B3LYP predicts that Ag4CuCl5 (R3m) has a calculated E_g (direct) of 2.336 eV.
MGGAC gives CS2 (P4_2/mnm) a calculated E_g (direct) of 3.469 eV.
SCAN+rVV10 predicts that GeSb4Se7 (P-3m1) (+1.5% axial strain along [1-100] at fixed cross-section) (remark: doubtful: the gap is so narrow that the bands may be crossed or inverted) has a calculated E_g (direct) of 0.144 eV.
HSE06 predicts that Y3Sc3Al2N8 (R3m) has a calculated E_g (direct) of 1.862 eV.